DFT results

Formula, Space group, Case, Functional, Result
BaCaZn, "P4/mmm, No. 123", -, HSE06, density of electronic states g(E) within roughly 0.4 eV on either side of the Fermi level 0.741 states/eV per atom; Voigt–Reuss–Hill shear modulus 12.13 GPa; Young's modulus E in the Hill approximation 29.57 GPa; elastic stiffness c11 37.63 GPa; elastic stiffness c12 7.09 GPa; elastic stiffness c13 10.56 GPa
Rb4PtAs2, "R-3m, No. 166", "tin on the arsenic site (Sn_As), 1 of 8 replaced", r2SCAN, density of electronic states g(E) within roughly 0.4 eV on either side of the Fermi level 0.665 states/eV per atom
Fe5BrO8, "Pm, No. 6", short dopant–dopant distance, r²SCAN+rVV10, density of electronic states g(E) within roughly 0.4 eV on either side of the Fermi level 0.391 states/eV per atom; spin polarization near EF -96.10 %; total magnetic moment per cell 46 μ_B; largest local spin magnetic moment μ_spin 3.942 μ_B
ZrMo2Se4Te2, -, "neutral tellurium-site vacancy (V_Te) (next to 1 Mo and 2 Zr) in a sheet, 27-atom simulation cell", SCAN+rVV10, density of electronic states g(E) within roughly 0.4 eV on either side of the Fermi level 0.394 states/eV per atom
SrIrSi3, "Fmm2, No. 42", -, rMS-RPBEl, density of electronic states g(E) within roughly 0.4 eV on either side of the Fermi level 0.370 states/eV per atom
La2Ag3CuSn4, "P-4m2, No. 115", "neutral tin-site vacancy (V_Sn) (site 3 of 3), 30-atom simulation cell", mBEEF, density of electronic states g(E) within roughly 0.4 eV on either side of the Fermi level 0.416 states/eV per atom
HfNbN, "P4/nmm, No. 129", -, SG4, density of electronic states g(E) within roughly 0.4 eV on either side of the Fermi level 0.489 states/eV per atom
CrB4, "Immm, No. 71", "nitrogen on the boron site (N_B), 1 of 24 replaced", HSE06, density of electronic states g(E) within roughly 0.4 eV on either side of the Fermi level 0.075 states/eV per atom